DFT results

We ran BEEF-vdW on rev-vdW-DF2 geometries on an ordered monolayer of the aminosilane C12H29NSi (O-H* + R-SiMe2(NMe2) → O-SiMe2R* + HNMe2, R = octyl) on β-Si₃N₄(0001) (6.0 OH/nm², 6.0 NH/nm²) (Γ = 2 molecules nm⁻², 1/cell) (remark: not checked against measurements) and found that its reaction energy per molecule relative to the uncoated surface and gas-phase molecules (negative = favorable) is -1.34 eV.
When one Ar atom in a-AlN (diffusion bottleneck in one simulation cell, ring of 5 Al + 5 N, center 1.44 Å from the nearest unperturbed host atom, closest contact d(Ar–Al) = 2.21 Å) is calculated with transition-state theory on r2SCAN+rVV10 (remark: not checked against measurements; a learned potential made the glass; bonds of the glass change; a lower path may be missing; uncertain by an order of magnitude or more; a real film may be far more permeable), the log₁₀[P/(mol m⁻¹ s⁻¹ Pa⁻¹)] (that cell, dilute gas, 25 °C) is -152.0, the log₁₀[P/(mol m⁻¹ s⁻¹ Pa⁻¹)] (that cell, dilute gas, 200 °C) is -101.0 and the log₁₀[P/(mol m⁻¹ s⁻¹ Pa⁻¹)] (that cell, dilute gas, 400 °C) is -75.2.
We ran rev-vdW-DF2 on Zn in place of one Si atom in the top plane of the Si-terminated hexagonal MoSi2(10-11) surface and found that its h_Zn above the clean-surface top atomic plane is 0.22 Å, its Zn off-centering distance is 0.25 Å, its shortest d(Zn–Si) is 2.61 Å, its shortest d(Zn–Mo) is 2.78 Å, its Bader effective charge of Zn is 0.13 e and its maximal displacement magnitude among host atoms is 0.16 Å.
When one Nb atom on free-standing graphene with a Stone-Wales defect (at the transition state for passing through) is calculated with r2SCAN+rVV10 (remark: the spin state depends on the k-mesh), the local magnetic moment on the Nb atom from Hirshfeld partitioning is 0.59 μ_B and the total spin moment M_tot is 0.98 μ_B.
When the reaction OH* + H2 → H* + H2O on native oxide of tungsten, modeled as amorphous WO₃ with 4.1 OH per nm² (in-plane cell area 1.46 nm²) is calculated with rev-vdW-DF2//r2SCAN+rVV10 (remark: not checked against measurements; one patch of a glass that a learned potential made), the ΔE_r for non-interacting reactants going to non-interacting products is 1.17 eV.
We ran PBE0-D3(BJ)//ωB97X-D3(BJ) on the vapor-phase elimination of atomic F from CF₃CF₂CH₃ to give CH₃CF₂CF₂ (parent molecule: 1,1,1,2,2-pentafluoropropane) (remark: not checked against measurements) and found that its bond dissociation energy at 0 K is 5.22 eV.
When a lithium interstitial defect (Liᵢ) in diamond cubic Si (charge +1, Td symmetry, atom: the defect's Li, with 10 Si as neighbours) is calculated with HSE06 at r2SCAN's lattice, the Einstein frequency along the stiffest axis (all other atoms fixed, 64-site supercell, single k-point) is 397 cm^-1.
When the removal of one surface atom as MoO2F2(g) on O-precovered Mo(110) (θ_O = 0.5 ML, 2×1, threefold hollows) after F adsorption to a coverage of 21.5 nm⁻² (1.12 nm² slab cell) is calculated with RPBE//r2SCAN+rVV10 (remark: not checked against measurements; a rebuilt layer, which a real surface needn't reach; an upper bound), the ΔE_rem (minimum over sites found, any ligands supplied by the surface) is 2.25 eV.
We ran ωB97M-V//ωB97X-D3(BJ) on gaseous PBr2 (name: phosphorus dibromide) and found that its cation relaxation energy (E_relaxed − E_neutral geometry) is -0.17 eV and its ΔE_relax (anion, neutral geometry → anion geometry) is -0.20 eV.
When the reaction O-[C3H9Si]* + HfCpCl3 → O-Hf(C5H5)Cl2* + [C3H9Si]Cl (HfCpCl3 = trichloro(cyclopentadienyl)hafnium) at a full inhibitor layer of (dimethylamino)trimethylsilane (bound by SiMe3(NMe2) + H* → SiC3H9* + C2H7N; 2.8 per nm²) on amorphous SiO2 with 4.1 OH per nm² (1.45 nm² cell, gas at 10 Pa) is calculated with transition-state theory on ωB97M-V//r2SCAN+rVV10 (remark: not checked against measurements; one patch of a glass that a learned potential made; the slab has a lower form; with estimated vibrations), the log10 of the net rate per site in s⁻¹ at 150 °C, for this reaction in the absence of competing ones is -16.5, the log10 of the net rate per site in s⁻¹ at 250 °C, for this reaction in the absence of competing ones is -13.8 and the log10 of the net rate per site in s⁻¹ at 350 °C, for this reaction in the absence of competing ones is -12.0.
When a triangular Ru island of 15 atoms on the (0001) surface of Ru (space group P6₃/mmc) (unreconstructed, monolayer-high, unfaulted stacking, 6×6 supercell, A-type step edges (square microfacets)) is calculated with DFT-PBEsol, the energy gain upon relaxation is 1.68 eV, the avg. in-island bond length ⟨d⟩ is 2.628 Å and the mean height ⟨h⟩ measured from the clean terrace is 2.02 Å.
When off-center C on the W site in tungsten silicide (W₅Si₃) (space group I4/mcm) (Wyckoff position 16k, occupied by W) is calculated with LAK + defect scattering theory (remark: not checked against measurements; spin-orbit coupling would change it), the orientationally averaged specific residual resistivity (dilute limit) is 51.7 μΩ cm per at.%.